Calculations on hexagonal Li5Pt3Sb3 in No. 194 with r2SCAN, for the best-conducting or the mean polarisation (remark: above a zero of ε1 at 2.77 eV that is too damped to count) yield an energy of the lowest plasmon for the best-conducting or the mean polarisation of 15.52 eV. Calculations on rhombohedral ScTi2B2O2 in No. 166 with r2SCAN+rVV10, for the best-conducting or the mean polarisation yield an energy of the lowest plasmon for the best-conducting or the mean polarisation of 16.66 eV. With r2SCAN+rVV10, for the best-conducting or the mean polarisation, we obtain for tetragonal KCu2Hg4 in No. 123 an energy of the lowest plasmon for the best-conducting or the mean polarisation of 6.86 eV. With r2SCAN, for the best-conducting or the mean polarisation, we obtain for tetragonal LiMgPd2Sb2 in No. 122 an energy of the lowest plasmon for the best-conducting or the mean polarisation of 2.61 eV.